Simulation summary

crystal & space group & functional & static εr \\
\hline
K3Rb3H4F2 & C2 & PBEsol & 9 \\